At the transition-state theory on rev-vdW-DF2//r²SCAN+rVV10 level, the etch step (*Si)GeF3 + HF(g) → *SiH + GeF4(g) (HF breaking the last Ge-Si back bond; once the site has reacted with 2 F2; Ge in place of the reacting Si atom) on Si(100) 2×1 with both atoms of every dimer bearing one F (cell area 1.18 nm²) (remark: r2SCAN+rVV10 missed its lab check on barriers) shows a log10 of the rate per vacant site in s⁻¹ for barrier crossing from the gas phase, 1 Torr and 25 °C of -24.4, a log10 of the rate per vacant site in s⁻¹ for barrier crossing from the gas phase, 1 Torr and 250 °C of -12.7, a log10 of the rate per vacant site in s⁻¹ for barrier crossing from the gas phase, 1 Torr and 600 °C of -6.4, a log10 of the surface reaction rate constant in s⁻¹ at 25 °C, from the adsorbed state of -19.0, a log10 of the surface reaction rate constant in s⁻¹ at 250 °C, from the adsorbed state of -5.5 and a log10 of the surface reaction rate constant in s⁻¹ at 600 °C, from the adsorbed state of 1.7.

At the HSE06 level, iron substituting for gallium in indium gallium zinc oxide (R3m, #160) (atoms exchanged with reservoirs of the pure elements) (remark: a hybrid suits this metal reservoir poorly; not checked against measurements) shows an E_form (EF at midgap) of 0.64 eV, an equilibrium charge state for a mid-gap Fermi level of 0.00 e, a defect formation energy of the +1 charge state for EF at the valence band edge of -0.11 eV and a defect formation energy of the 0 charge state for EF at the valence band edge of 0.64 eV.

At the r²SCAN+rVV10//rev-vdW-DF2 level, the surface reaction NH2N_ads → NHN_ads + H_ads on single-crystal Ru(10-15) (remark: not checked against measurements) shows a ΔE_rxn (species adsorbed separately) of -0.93 eV.

At the HSE06 on r²SCAN geometries level, an H atom (neighbours Ga at 1.57 Å (which has 3 O); nearest O at 2.66 and 2.73 Å) at an O vacancy holding one H (charge 0; as H on metal; the missing O was bonded to 1 In and 2 Ga; nearest metals Ga at 1.9 Å, In at 2.1 Å, Ga at 2.1 Å, Ga at 3.1 Å and Ga at 3.6 Å) in amorphous In-Ga oxide (In:Ga = 1:5) (remark: not checked against measurements; a learned potential made the glass; this form is never the stable one in HSE06) shows a ¹H isotropic hyperfine coupling constant of 61.4 MHz, a ¹H HFCC (smallest-magnitude principal component) of 55.0 MHz, a ¹H hyperfine interaction along the principal axis of second-strongest coupling of 56.7 MHz and a ¹H hyperfine interaction along the principal axis of strongest coupling of 72.5 MHz.

At the r²SCAN on HSE06 geometries level, interstitial O in beta-Si3N4 (P63/m) (charge +1, spin 1/2, about C1 symmetry) shows an integrated spin density summed over all N sites of 0.77 electrons, an integrated spin density summed over all O sites of 0.21 electrons and an integrated spin density summed over all Si sites of 0.02 electrons.

According to ωB97M-V//ωB97X-D3(BJ), gaseous Ni(CO)3(NCMe) (name: (acetonitrile)tricarbonylnickel) (remark: not checked against measurements) has a VDE (fragmented anion, loosely held together) of 1.47 eV.

At the transition-state theory on rev-vdW-DF2//r²SCAN+rVV10 level, the reaction [C5H7O2]* + MoOCl4 → Cl* + [C5H7O2]MoOCl3* at a full inhibitor layer of acetylacetone (enol) (bound by Hacac → C5H7O2* + ½ H2; 2.7 per nm²) on W(110) (clean surface) (A = 1.48 nm², P = 10 Pa) (remark: not checked against measurements; each molecule is taken to wait as the bound ion; from a constrained structure, not a true saddle; other bonds change too; the adsorbed precursor is ionized, so this holds only at about one per cell; the top may be a constrained point on the way into the layer; with estimated vibrations) shows an Arrhenius parameter Ea for the rate constant from the adsorbed state at 400 °C of 0.74 eV, a base-10 logarithm of the unimolecular rate constant from the adsorbed state in s⁻¹ at 400 °C of 6.3 and a log10(forward TOF / s⁻¹) at 400 °C, without the back reaction of 3.3.

At the r²SCAN level, vacancy-mediated silver diffusion in tantalum hemicarbide (P-3m1, #164) (occupying the Ta lattice site, associated with a missing Ta atom) shows a magnetic moment of Ag in the lowest-energy state of 0.0 μ_B, a defect relaxation volume in the ground state of -1.0 Å3, a nearest silver-carbon separation in the lowest-energy state of 2.45 Å and a nearest silver-tantalum separation in the lowest-energy state of 2.84 Å.

According to ωB97M-V//r²SCAN+rVV10, dimethylbis(methylcyclopentadienyl)hafnium adsorbed on a full inhibitor layer of acetic acid (bound by AcOH + OH* → C2H3O2* + H2O; 6.7 per nm²) on amorphous HfO2 with 6.7 OH/nm² (supercell area of 1.19 nm²) (remark: not checked against measurements; one patch of a glass that a learned potential made) has an E_ads of the molecule (negative = bound) of -1.00 eV.

According to ωB97M-V//PBE0-D3(BJ), the gas-phase reaction Co(acac)(cod) + H2 → CoH(cod) + Hacac (acac: acetylacetonato, cod: 1,5-cyclooctadiene) (remark: not checked against measurements; a ground state's spin is unsure) has a heat of reaction at 298 K (ΔH, negative if exothermic) of 179.7 kJ mol⁻¹, a Gibbs free energy of reaction at 298 K and 1 bar of 155 kJ mol⁻¹, a Gibbs free energy of reaction at 500 K and 1 bar of 137 kJ mol⁻¹ and a Gibbs free energy of reaction at 700 K and 1 bar of 119 kJ mol⁻¹.

At the harmonic transition-state theory on optB88-vdW//rev-vdW-DF2 level, the MoF6* + Si* → MoF5* + SiF* step on the (110) surface of Mo (remark: the same calculation in rev-vdW-DF2 missed its lab check on barriers; only an estimate, as no saddle converged; further bonds break past the saddle) shows a log10 of the reverse reaction rate per site in s⁻¹ at unit coverages and 300 °C of -8.3.

At the PBE0-D4//rev-vdW-DF2 level, solid Al2(C2H7N2)2(Me)4 (C2H7N2 has SMILES CN(C)[NH-]) (molecular crystal, P-1, Z = 1 per primitive cell, hypothetical packing taken from the Ga analogue) (remark: the same calculation in rev-vdW-DF2 missed its lab check on differences between like compounds; melting and decomposition are ignored; this method overstates metal-organics' vapor pressures, on average over tenfold; a very soft mode may overstate the entropy and pressure) shows a log10 of the 25 °C saturation vapor pressure in Pa of 2.4, a log10 of the 75 °C saturation vapor pressure in Pa of 4.5, a log10 of the 125 °C saturation vapor pressure in Pa of 6.1 and a T_subl at p_sat = 1 Torr of 293 K.

According to ωB97M-V//ωB97X-D3(BJ), the protonolysis reaction MoF6 + (CH3)2NNH2 → Mo(CH3N(CH3)NH)F5 + HF in the gas phase has a ratio of the Eckart tunneling-corrected to the uncorrected rate constant for the highest TS at 100 °C of 1.6, a ratio of the Eckart tunneling-corrected to the uncorrected rate constant for the highest TS at 200 °C of 1.4, a ratio of the Eckart tunneling-corrected to the uncorrected rate constant for the highest TS at 300 °C of 1.2 and a ratio of the Eckart tunneling-corrected to the uncorrected rate constant for the highest TS at 400 °C of 1.2.

At the HSE06-D3(BJ)//r²SCAN+rVV10 level, the reaction O-H* + HfCp(NMe2)3 → O-Hf(C5H5)(NMe2)2* + HNMe2 (HfCp(NMe2)3 = (cyclopentadienyl)tris(dimethylamido)hafnium) at a full inhibitor layer of bis(dimethylamino)dimethylsilane (bound by SiMe2(NMe2)2 + H* → SiC4H12N* + C2H7N; 2.1 per nm²) on amorphous SiO2 with 4.1 OH/nm² (supercell area of 1.45 nm²) (remark: not checked against measurements; an unconfirmed saddle; one patch of a glass that a learned potential made; the slab has a lower form) shows an apparent barrier (transition state vs. separated reactants) of -0.24 eV, an Ea from the adsorbed state of 0.61 eV and a change in transition-state energy on inhibition, inhibited minus uninhibited, most favourable site on each surface of 1.42 eV.

According to HSE06, germanium substituting for nitrogen in wurtzite gallium nitride (P63mc, #186) (net spin moment: 0 μB for charge +5, 1 μB for charge +4, metastable defect configuration for charge +4) (remark: it has rearranged away from the named sites; the same atoms are lower as another defect; one charge is never the lowest (negative U); an unsure charge correction; from an extrapolated curve; such values missed their lab check) has an E(q = +4, Req of q = +5) − E(q = +4, Req of q = +4) of 1.53 eV and a S (q = +4, from the q = +5 geometry) of 49.

According to LAK + Landauer transport, F at the Σ7 (321)[-111] symmetric tilt grain boundary in fcc Rh (substituting for Rh, 3.7 solute atoms per nm²) (remark: the same calculation in r2SCAN missed its lab check on pure metals' clean boundaries; the solute changed the boundary's structure; may not be converged) has a solute contribution to the specific grain boundary resistance of 0.104 fΩ m², a resistance–area product (RA) of 0.598 fΩ m², an average reflection probability R of 58.2 % and a G/A (Landauer) of 0.9724 ×10¹⁵ S/m².